Simulation summary

We ran RPA@PBEsol//r2SCAN+rVV10 on HBr adsorbed on bare monoclinic HfO2(-111) (coverage 0.76 per nm², intact) (remark: not checked against measurements; at best metastable, as a reacted form is lower in r2SCAN+rVV10) and found that its electronic adsorption energy ΔE_ads, exothermic negative is -0.40 eV.

We ran RPBE-D3//r2SCAN+rVV10 on SiCl4 on fluorinated α-Al2O3(0001) with a terminal F coverage of 5.1 nm⁻² and a bridging F coverage of 5.1 nm⁻² (coverage 0.73 per nm², intact) (remark: not checked against measurements) and found that its electronic adsorption energy ΔE_ads, exothermic negative is -0.22 eV.

We ran RPA@PBEsol//r2SCAN+rVV10 on H2O/β-Si3N4(0001) (clean surface) (coverage 0.67 per nm², intact) (remark: not checked against measurements; the search probably missed a loosely bound state; the surface is metastable, as it has a lower form; at best metastable, as a reacted form is lower in r2SCAN+rVV10) and found that its electronic adsorption energy ΔE_ads, exothermic negative is 1.38 eV.

When atomic O adsorbed on α-cristobalite SiO2(101) with 4.9 NH2 per nm² (coverage 0.61 per nm²) is calculated with rev-vdW-DF2//r2SCAN+rVV10 (remark: not checked against measurements; the surface is metastable, as it has a lower form; at best metastable, as a reacted form is lower in r2SCAN+rVV10), the electronic adsorption energy ΔE_ads, exothermic negative is -2.40 eV and the adsorption energy using one-half the total energy of free O2 as the zero is 0.69 eV.

When HCl on Si(100)-(2×1) with each dimer atom capped by a single H (coverage 0.85 per nm², intact) is calculated with CCSD(T)-corrected RPA+rSE//r2SCAN+rVV10 (remark: not checked against measurements), the electronic adsorption energy ΔE_ads, exothermic negative is -0.17 eV.